First-principles data

Formula & Space group & Functional & Enthalpy of formation [eV/atom] \\
\hline
Ba$_{4}$Pt$_{2}$Bi & #122 & r²SCAN+rVV10 & -0.85 \\
TiV$_{2}$W & #225 & r²SCAN & -0.02 \\
Be$_{8}$Se$_{9}$ & #15 & r²SCAN+rVV10 & -0.84 \\
H$_{4}$Si$_{3}$O$_{4}$ & #4 & r²SCAN+rVV10 & -1.63 \\